Simulation summary

## 2H-WSe2 (P63/mmc) with F on 6.25% of the Se sites (2.0×10²¹ cm⁻³), bulk layered crystal, periodic array of neutral dopants, at the undoped r2SCAN+rVV10 lattice, site symmetry m, no spin-orbit coupling
r2SCAN on r2SCAN+rVV10 geometries results
remark: not checked against measurements; another form is close in energy, and other methods may prefer it
shift of the lowest majority-spin component of the split CBM relative to the undoped CBM: -0.972 eV
spectral weight carried by the lowest component of the split majority-spin conduction band edge: 7 %
ΔE on doping (2nd-lowest sublevel of the split CB edge, majority spin): -0.048 eV
w2 of the split conduction band minimum (majority spin): 48 %
shift on doping of the third-lowest level of the split conduction band edge (majority spin): 0.159 eV
spectral weight of the third-lowest level into which the conduction band edge splits, majority spin: 18 %

## COD overlayer on Ir(100), 1.19 nm² cell, cod: 1,5-cyclooctadiene
RPBE//rev-vdW-DF2 results
remark: not checked against measurements; a forced packing, past saturation
average chemisorption or physisorption energy per adsorbate at 4.2 per nm², negative if bound: 1.60 eV

## MFM capacitor at V = 0 (film: Pca21 Hf0.5Zr0.5O2 (001), both electrodes: W (110)), 8-cation-plane ordered alloy film, W (bcc) strained to match, abrupt contacts, down-polarized single-domain state, P vs. cubic fluorite, top contact with 1/6 added O per terminal cation
TASK on r2SCAN+rVV10 geometries results
remark: not checked against measurements
internal electric field along the film normal (positive along the polarization): 2.7 MV/cm

## a Si dangling bond (backed by three N) near the interface of Si3N4 on the polar faces of Al0.25Ga0.75N, 5.1 Å into the amorphous Si3N4 from interface 2, the N face, (000-1), of Al0.25Ga0.75N against Si3N4, total charge 0, reaction: Si• + NH3 → Si-NH2 + H
RPBE results
remark: one path at one site in one model; the bonds that change differ from those named; not checked against measurements
reverse activation energy: 0.00 eV

## monoclinic HfO2, Hf-site Ta adjacent to Hf-site Sr, charge -1, atom: Ta with 7 O at 1.90 to 2.25 Å, part of the defect
r²SCAN results
net Bader charge on Ta in the ground state: 2.91 e

## fluorinated α-Al2O3(0001), with 10.2 F per nm², ligand transfer F* + Zn(C2H5)2 → C2H5* + ZnF(C2H5), which hands C2H5 to a top Al atom (originally bonded to 2 O and 2 F), 1.37 nm² cell
rev-vdW-DF2//r2SCAN+rVV10 results
remark: not checked against measurements; the starting site has a lower form
pre-reaction adsorption energy, negative for a bound state: -0.51 eV
ΔE_rxn (separated reactants → separated products): 0.37 eV
ΔE_rxn (separated reactants → adsorbed products, before desorption): -0.54 eV
product desorption energy: 0.91 eV

## 3C-SiC(001) (2×1), H-covered apart from the site, reaction SiHCl(g) → SiHCl* (addition to dangling bonds; the Si atom bridges the two sites) at the two atoms of one dimer (bare Si and bare Si), 1.52 nm² supercell
rev-vdW-DF2//r2SCAN+rVV10 results
remark: not checked against measurements
reaction energy at the most stable site found, from separated reactants to product: -3.04 eV

## amorphous ternary oxide containing indium and zinc in a mole ratio of 2 to 1, O atom (neighbours In at 2.17 Å (which has 5 O), In at 2.18 Å (4 O), In at 2.26 Å (6 O), In at 2.30 Å (6 O); 3.77 Å from the defect) at an O vacancy (charge 0; the missing O was bonded to 2 In and 1 Zn; nearest metals In at 1.5 Å, In at 1.9 Å, Zn at 2.1 Å, Zn at 3.6 Å and In at 3.6 Å), spectrum broadened by 1 eV, photon energies calibrated using the experimental ZnO peak
r2SCAN with half a core hole results
remark: not checked against measurements; a learned potential made the glass; includes a lasting rearrangement of the glass
O K-edge σ_abs at peak 1 of 2: 1.11 Mb
X-ray absorption cross-section σ at the 2nd of 2 O K-edge peaks: 1.03 Mb

## reaction Ru(PhEt)(chd)* → Ru(cyclo[CH2CHCHCHCHCH])(PhEt)* + H* on Ru(10-15) precovered with 1.2 PhEt per nm², 1.69 nm² cell, PhEt: ethylbenzene, chd: 1,3-cyclohexadiene
RPBE//rev-vdW-DF2 results
apparent activation energy relative to the gas-phase reactant: -0.96 eV
transition-state destabilisation relative to the clean surface, both energies referenced to the gas (positive = less stable): 1.03 eV

## amorphous Si2N2O with 1.7 NH2, 3.4 OH and 3.4 NH per nm², after adsorbing 5.1 HCl per nm², removal of one surface atom as NH3(g), 1.18 nm² cell
HSE06//r2SCAN+rVV10 results
remark: not checked against measurements; a rebuilt layer, which a real surface needn't reach; an upper bound; one patch of a glass that a learned potential made; the starting surface has a lower form
ΔE_removal at the most favorable site found, with any ligands drawn from the surface: 1.63 eV

## amorphous In-Ga-Zn-O (In:Ga:Zn = 2:3:1), Zn atom (bonded to 4 O; 3.22 Å from the defect) at an O vacancy (charge 0; the missing O was bonded to 2 Ga and 1 Zn; nearest metals Ga at 1.5 Å, Zn at 1.8 Å, In at 2.5 Å, Ga at 3.0 Å and Zn at 3.2 Å)
r²SCAN results
remark: such values missed their lab check; a learned potential made the glass
⁶⁷Zn quadrupolar coupling constant C_Q: -29.4 MHz
quadrupolar asymmetry parameter ηQ: 0.68

## NO adsorbed on Rh(100)
detailed balance with unit sticking on r2SCAN+rVV10//rev-vdW-DF2 results
remark: the same calculation in rev-vdW-DF2 missed its lab check on binding energies
log10 k_des(200 °C) in s⁻¹: -13.0
log10 k_des(300 °C) in s⁻¹: -7.9
log10 k_des(400 °C) in s⁻¹: -4.3

## a 5-layer stack of MoS2 in AbA BcB CaC AcA CbC stacking, sites lettered from the bottom, anions in capitals
optB86b-vdW results
remark: not checked against measurements; this method probably binds layers somewhat too strongly
binding energy per interface between layers: 25.26 meV/Å^2

## amorphous SiO2 with 4.1 OH per nm², C atom (in a molecule with no bond to the surface; bonded to H and 2 C; one of 5 alike) of intact adsorbed PhSH, coverage 0.69 per nm²
PBEsol ΔSCF on r2SCAN+rVV10 geometries results
remark: not checked against measurements; one small patch, and a learned potential made the glass; the surface is metastable, as it has a lower form
core-level C 1s binding-energy shift (relative to C bonded to H and 2 C in gaseous PhSH, a mean over 5 such atoms): -0.70 eV

## pristine Mo(110), band of the C-C stretch of CH3 bonded to C (mixed with the symmetric N-C stretch of CH bonded to two C and N; the 3rd highest in wavenumber of 3 such; one mode per cell) at the reacting site after the step SiH3(NiPr2) → SiH3* + NiPr2*, 1.1 nm² surface cell
rev-vdW-DF2 results
remark: not checked against measurements; the product may have lower forms
IR band intensity per simulation cell (electric field along the surface normal): 2.6 km/mol

## the gas-phase dissociation GeH3(hmds)⁺ → GeH2(hmds)⁺ + H, hmds: bis(trimethylsilyl)amido
ωB97M-V//ωB97X-D3(BJ) results
remark: not checked against measurements
E_diss at 0 K: 1.61 eV